Calculated properties

| compound | symmetry | case | functional | remark | result |
|---|---|---|---|---|---|
| interstitial H near the a-Al2O3/a-SiO2 interface | - | 0.3 Å from interface 2 in a-SiO2, bonded to 1 O for q = +1 and to 1 Al for q = -1, EF at the VBM of a-Al2O3, relative to H2 molecules | HSE06 | one site in one model; the H stays a proton, with its electrons on the stack's own atoms; not checked against measurements | formation energy (charge 0) 1.94 eV |
| amorphous InGaZnO4 bearing 6.9 OH per nm², with adsorbed MoO2Cl2 | - | coverage 0.86 per nm², reacted: split into MoO2Cl (on O) and Cl (on Ga), 1 Mo-Cl bond opened | rev-vdW-DF2//r2SCAN+rVV10 | not checked against measurements; one small patch, and a learned potential made the glass; the surface is metastable, as it has a lower form; other products may be lower | reactive adsorption energy from the gas (negative if exothermic) -1.93 eV |
| Si0.5Ge0.5(100)-(2×1), with one H on each dimer atom | - | etch step (*GeH)(*Si)2SiH + HF(g) → (*GeH)(*Si)SiHF + *SiH (HF breaking the Si-Si back bond), at the Si that starts bonded to H at 1.49, Si at 2.35, Si at 2.36 and Ge at 2.46 Å, whose 2.36 Å bond breaks, 1.22 nm² cell | HSE06-D3(BJ)//r2SCAN+rVV10 | its k-points omit Γ, so the gap may be too wide; one random arrangement of the alloy | computed gap of the thin slab with its surface states (before the step) 2.07 eV; highest occupied level of the slab (before the step, relative to vacuum) -5.27 eV; lowest unoccupied level of the slab (before the step, relative to vacuum) -3.20 eV; computed gap of the thin slab with its surface states (at the transition state) 2.08 eV; computed gap of the thin slab with its surface states (with the products adsorbed) 2.14 eV |
| gaseous SiH3OCH3 | - | 10 Pa in 100 Pa N2 | unimolecular rate theory on PBE0-D3(BJ) | the same calculation in ωB97M-V missed its lab check on main-group rates | log10 of the total one-step unimolecular decomposition rate in s⁻¹ (100 °C) -22.1; log10 of the total one-step unimolecular decomposition rate in s⁻¹ (200 °C) -14.6; log10 of the total one-step unimolecular decomposition rate in s⁻¹ (300 °C) -9.6; log10 of the total one-step unimolecular decomposition rate in s⁻¹ (400 °C) -6.1; temperature at which the total one-step unimolecular decomposition rate reaches 0.01 s⁻¹ 575 °C |
| adsorbed CH3C(CH3)CH3 on ε-TaN(10-11) (N termination) | - | - | r2SCAN+rVV10//rev-vdW-DF2 | the same calculation in rev-vdW-DF2 missed its lab check | formation energy (against CH4(g) and H2(g)) 1.72 eV |
| short-circuited NiSi2/o-ZrO2/NiSi2 heterostructure (polar Pca2_1 phase, Ni-terminated electrodes, all layers (001)-oriented) | - | 8 cation planes thick, fluorite-type NiSi2 strained to fit the film, abrupt single-domain model, polarization counted from cubic fluorite, planes counted from the interface that the polarization points away from | r2SCAN+rVV10 | not checked against measurements; the electrode is strained by up to 5.8% | out-of-plane polar cation-anion offset in cation plane 2 0.31 Å; out-of-plane polar cation-anion offset in cation plane 3 0.32 Å; out-of-plane polar cation-anion offset in cation plane 4 0.32 Å; out-of-plane polar cation-anion offset in cation plane 5 0.32 Å; out-of-plane polar cation-anion offset in cation plane 6 0.33 Å; out-of-plane polar cation-anion offset in cation plane 7 0.36 Å |
| the bcc Mo(110) / Mo-terminated A15 Mo3Al(001) junction | - | listed from the bottom up, matched at 14:4 surface cells, strained by up to 2.3%, close-packed rows parallel | LAK + Landauer transport | the same calculation in r2SCAN missed its lab check on sharp joins of pure metals; an idealized interface; may not be converged; a lower structure may exist | specific resistance 1.99 fΩ m²; mean electron reflection probability (incident from the lower Mo) 73.0 %; mean electron reflection probability (incident from the upper Mo3Al) 48.1 %; Landauer conductance per area 0.3047 ×10¹⁵ S/m² |
| Re2Al | I4/mmm, no. 139 | Al-rich by 0.2 at.% | RPBE + transition-state theory with r2SCAN vibrations | the same calculation in r2SCAN missed its lab check on diffusion in compounds; the path's top is no true saddle, so the barrier is a little low; a lower path may exist | Arrhenius activation energy at 300 °C of the net-transport (not tracer) diffusivity of whole formula units (along c) 5.49 eV; log10 of the net-transport (not tracer) diffusivity of whole formula units in cm²/s at 100 °C (along c) -74.6; log10 of the net-transport (not tracer) diffusivity of whole formula units in cm²/s at 300 °C (along c) -48.7; log10 of the net-transport (not tracer) diffusivity of whole formula units in cm²/s at 400 °C (along c) -41.5 |
| the gas-phase dissociative electron attachment e⁻ + GaHCl → GaCl + H⁻ | - | - | r2SCAN-D4//ωB97X-D3(BJ) | not checked against measurements | thermochemical threshold energy at 0 K 0.44 eV |
| amorphous indium-zinc oxide (1:1 In:Zn) | - | O atom (bonded to 3 In and 1 Zn; 3.50 Å from the defect) at interstitial H (charge -1; as a hydroxyl; nearest metals Zn at 2.5 Å, In at 2.6 Å, In at 2.7 Å, Zn at 2.8 Å and In at 2.8 Å) | r2SCAN | such values missed their lab check; a learned potential made the glass; it may ionize in a larger cell; metals trap two of the electrons, and in HSE06 such forms are almost never as stable as charge +1; includes a lasting rearrangement of the glass | quadrupole coupling C_Q of ¹⁷O -3.13 MHz; field-gradient asymmetry η 0.51 |
| Ba–W pair (neutral atoms, isolated) | - | collision: head-on, energy: CM frame, electronic state: lowest found | scalar-relativistic CCSD(T) | not checked against measurements; lacks spin-orbit coupling, which matters here; less sure, as one determinant describes the pair poorly | distance of closest approach (at 1 eV) 2.160 Å; distance of closest approach (at 3 eV) 1.997 Å |
| tetragonal (P42/nmc) HfO2 with Si on 6.25% of the cation sites | - | stress-free, one quasi-random Hf30Si2O64 cell | HSE06 on r2SCAN+rVV10 geometries | the same calculation in r2SCAN+rVV10 missed its lab check; the tetragonal cell is distorted, and is tetragonal only on average | energy relative to the polar Pca21 phase -14.2 meV per formula unit |